DFT results

Crystal	Symmetry	Method	Nearest neighbours (Co–P) [Å]	Nearest neighbours (Ru–P) [Å]	Nearest neighbours (Ca–P) [Å]
CaCoRuP2	I-4m2	r2SCAN	2.26	2.26	3.11